[r2SCAN meta-GGA] Ba₂ZnIrO₆ in Fm3̄m, no. 225: formation energy per atom = -2.0 eV atom⁻¹
[r²SCAN+U] FeGeF6 in P-1: formation energy per atom = -2.6 eV atom⁻¹
[r²SCAN+rVV10] Cs₂NaIrF₆ in P3̄m1, no. 164: formation energy per atom = -2.5 eV atom⁻¹
[r²SCAN+rVV10] RbSnBr3 in Pnma: formation energy per atom = -1.3 eV atom⁻¹
[r2SCAN meta-GGA] CaPd₂Al₃ in P6/mmm, no. 191: formation energy per atom = -0.8 eV atom⁻¹
[r2SCAN meta-GGA] FeAu₂(CN)₄ in C2/m, no. 12: formation energy per atom = 0.3 eV atom⁻¹
[r2SCAN meta-GGA] Si₂(CN₂)N₂ in Pc, no. 7, treated as non-magnetic: formation energy per atom = -0.8 eV atom⁻¹
[GGA-PBE] TiPdSb in P4/nmm, no. 129: formation energy per atom = -0.5 eV atom⁻¹
[r2SCAN meta-GGA] Sc₃Ni₂In₄ in P6̄, no. 174: formation energy per atom = -0.5 eV atom⁻¹
[BEEF-vdW] beryllium arsenide (Be₃As₂) in I4̄2d, no. 122: formation energy per atom = -0.1 eV atom⁻¹
[r2SCAN meta-GGA] PaF4 in P213: formation energy per atom = -4.0 eV atom⁻¹
[r²SCAN+rVV10] La₂CdPtO₆ in P2₁/c, no. 14: formation energy per atom = -2.4 eV atom⁻¹